Compound, Symmetry, Case, Theory, Remark, Result
TaNb2N3 (tantalum niobium nitride), "P-6m2, #187", "W-on-Ta substitution, 1 out of 4", DFT-PBE, -, DOS within ~0.4 eV of E_F 0.096 states/eV per atom
Sn3SSe5, -, sheet, HSE06@PBE, doubtful, E_vac − E_VBM 6.7 eV
LiMnAs (lithium manganese arsenide), "P4/nmm, #129", "neutral Mn vacancy defect, supercell of 24 atoms", DFT-r2SCAN, -, DOS within ~0.4 eV of E_F 0.201 states/eV per atom; spin polarization ratio near the Fermi energy 49.24 %; net spin magnetisation per cell 3.079 μB; highest spin moment of any atom 3.814 μB
In2AlN3 (indium aluminum nitride), -, "(100) film, about 10 Å thick, orientation given in the ordered crystal's axes, with antimony in place of the outermost indium", revTPSS, -, E_vac − E_VBM 5.1 eV